crystal  case  method  remark  wave number (harmonic) [cm⁻¹]
a-SiO2 (4.1 OH/nm²)  band of the bend of OH bonded to Si (the higher in wavenumber of 2 such; one mode per cell) at the reacting site after the step O-H* + SiMe3Cl → O-SiMe3* + HCl, 1.5 nm² cell  DFT-PBEsol  such values missed their lab check in r2SCAN+rVV10; one small patch, and a learned potential made the glass; the product may have lower forms  1189